DFT results

[GGA-PBEsol] lithium bismuthate (space group R-3c): mean electron effective mass = 0.52 m_e
[GFN1-xTB (tight binding)] AlB4As5 (space group Fmm2): volume = 15.9 Å³/atom
[GGA-PBE] ordered PbHf0.5Ti0.5O3 (space group R3m): volume = 13.6 Å³/atom
[HSE06+D3(BJ)-ATM] ordered InGa0.5Al0.5S3 (space group R3), R3 order with 12% unlike pairs (remark: doubtful: it includes the strain energy of another functional's geometry): energy relative to the R3 order with 75% unlike pairs = -0.198 meV/atom